DFT results

compound	space group	theory	result
Ca2FeAl2Si4BO16	P-1	r2SCAN+U	n-type DOS effective mass 19 m_0; 300 K effective density of conduction-band states NC 2.1e+21 per cm³; CB1–CB2 separation within the CBM spin channel 0.00 eV; absolute energy difference between the majority- and minority-spin conduction band edges 3.11 eV; hole DOS effective mass 15 m_0; 300 K effective density of valence-band states NV 1.4e+21 per cm³
Gd2Co2I	P-6m2	r2SCAN	first-neighbor distance r(Co–Co) 2.31 angstrom; shortest Gd–Co bond length 2.94 angstrom; shortest Gd–I bond length 3.39 angstrom
YCoNiSi2	I-4m2	r2SCAN	reflectance trough wavelength 500 nm; minimum reflectance of the dip 35 %
MgZrZn	I4mm	r2SCAN	magnetization M 0.16 Bohr magnetons per atom
ZnHSe	C2/m	r2SCAN+SOC	electronic band gap at the r2SCAN+SOC level 2.28 eV
Rb2MgVBr6	R-3m	r2SCAN+U+rVV10	magnetization M 0.00 Bohr magnetons per atom
Ba2CuO2Br	R-3m	GW (G0W0@r2SCAN)	renormalisation factor Z at the valence-band maximum 0.69; quasiparticle renormalization factor Z at the CBM 0.81
TlLa2NpO8	P2/m	r2SCAN	enthalpy of formation -2.75 eV/atom
Ba2GaAsTe5	Pnma	r2SCAN+SOC	valence-band spin splitting Δv 0.00 meV; valence-band spin-splitting strength αv 0.00 eV Å; spin splitting ΔCB 0.00 meV; spin-splitting parameter α of the conduction band 0.00 eV Å
Sr3Au8Sn3	Pnnm	r2SCAN	bulk modulus 73 GPa
Fe2CoSi	Immm	r2SCAN	shortest Co–Si bond length 2.42 angstrom; first-neighbor distance r(Fe–Fe) 2.42 angstrom
SrCa12Zn6	Im-3	r2SCAN	real part of the dielectric function at 633 nm -9.5; ε2 at 633 nm 6.0
TiNbPt14	P4/mmm	r2SCAN	color coordinate L* 86; redness (a*) 1; yellowness (b*) 2; C* (CIELAB color) 3
1T-HfSe2	P-3m1	r2SCAN+rVV10 shifted to the HSE06 gap	computed onset energy in excess of the band gap Eg 1.10 eV; photon energy at which the direct absorption coefficient reaches 10 μm⁻¹ 2.32 eV; linear absorption coefficient (direct transitions, 589 nm) 0.00 per μm; η_max of an ideal 0.5 μm thick solar cell (direct transitions only) 7.3 %
RhAgZn2	P4/mmm	r2SCAN	atomic volume 14.4 Å³ per atom
RbAg2AsCl8	P-1	r2SCAN+rVV10	Ag 4d contribution to N(EF) in states per eV per Ag atom 0.18; As 4s contribution to N(EF) in states per eV per As atom 0.092; As 4p contribution to N(EF) in states per eV per As atom 0.021; Cl 3p contribution to N(EF) in states per eV per Cl atom 0.13
Sr2Pd2Cu	Immm	r2SCAN	interband imaginary permittivity ε″ at 0.5 eV 24; interband imaginary permittivity ε″ at 0.75 eV 28; interband imaginary permittivity ε″ at 1 eV 24; interband imaginary permittivity ε″ at 1.25 eV 14; interband imaginary permittivity ε″ at 1.5 eV 13; interband imaginary permittivity ε″ at 2 eV 10
LaYSc6	P-6m2	r2SCAN	density of electronic states at εF 1.13 per eV per atom
C10H6N4O4	P21/c	r2SCAN+rVV10 shifted to the HSE06 gap	n(0) 1.88; high-frequency dielectric constant 3.53; RI at 589 nm 1.97; birefringence Δn at long wavelengths 0.457; optical anisotropy Δn (589 nm) 0.536; Abbe no. 12
SrNiCuAl5	Imm2	r2SCAN	optical absorption per unit volume of a small spherical particle in water between 400 and 700 nm 11 μm²/μm³; optical absorption per unit volume of a small spherical particle in water between 700 and 1350 nm 6.0 μm²/μm³
Sr4Zn2In	R-3m	r2SCAN	free-carrier plasma energy without interband screening 2.87 eV; minimum unscreened plasma energy over polarizations 2.72 eV; lowest plasmon excitation energy 9.45 eV; plasmonic quality factor −ε1/ε2 at 633 nm 0.76; solar energy absorption of an opaque layer 35 %; daylight transmittance of a 10 nm film 43 %
NiCoS4	P21/c	r2SCAN	volume scaling exponent of the magnetic moment 0.69; modulus of hydrostatic compression 103 GPa
ZrVO4F	C2/m	r2SCAN	B/G 2.96; vl 6.89 km s⁻¹; shear sound velocity 3.33 km s⁻¹; Debye-averaged speed of sound 3.74 km s⁻¹; Debye characteristic temperature 468 K; amorphous limit of the lattice thermal conductivity 1.3 W/m·K
Sc2NbRu5B2	P4/mbm	r2SCAN	maximum ρλ over the transport axes 21.9 ×10⁻¹⁶ Ω m²